{"compound": "CuNbTe2", "space_group": "P21/m", "system": "(001) surface plane, t_film = 20.6 Å", "method": "HISS", "average DOS within approximately ±0.2 eV of the Fermi level [states/eV per atom]": 0.192}